Calculated properties

Q: What does HSE06-D3(BJ)//r2SCAN+rVV10 give for the reaction O-H* + SiH2(NHtBu)2 → O-SiH(NHtBu)2* + H2 (first ligand exchange) on OH-covered a-SiO2 with 4.1 OH sites per nm² (1.45 nm² cell) (remark: r2SCAN+rVV10 missed its lab check on barriers; one patch of a glass that a learned potential made)?
A: The intrinsic activation energy (adsorbed state to transition state) is 1.77 eV, the transition state energy ETS referenced to the non-interacting reactants is 0.41 eV, the reverse barrier from the adsorbed products is 2.45 eV and the overall energy barrier including desorption (largest rise from any state to a subsequent one) is 1.77 eV.

Q: What does RPBE//r2SCAN+rVV10 give for the etch step (*Ge)2(*GeH)Si(OH) + H2O(g) → (*Ge)2Si(OH)2 + *GeH2 (H2O breaking the Si-Ge dimer bond) on dimerized Si0.5Ge0.5(100)-(2×1) with all dimer atoms singly capped by hydrogen (at the Si that starts bonded to O at 1.66, Ge at 2.39, Ge at 2.39 and Ge at 2.46 Å, whose 2.46 Å bond breaks, 1.22 nm² cell) (remark: r2SCAN+rVV10 missed its lab check on barriers; one random arrangement of the alloy)?
A: The barrier height ΔE‡ above the adsorbed pre-reaction complex is 1.44 eV, the transition state energy ETS referenced to the free reactants is 1.26 eV and the reverse barrier height is 1.58 eV.

Q: What does r2SCAN+rVV10 give for the reaction Ru(C6H6)(chd) → RuC12H14(H)* (in which its Ru-C bond parts, with what it took from the surface in brackets; Ru(C6H6)(chd) = (benzene)(1,3-cyclohexadiene)ruthenium) on Si(100) (2×1) reconstructed surface with every dimer atom capped by one H (1.18 nm² cell) (remark: this method missed its lab check on barriers; a lower path may exist)?
A: The barrier height measured from the adsorbed state is 1.36 eV and the ΔETS (vs. separated reactants) is 0.79 eV.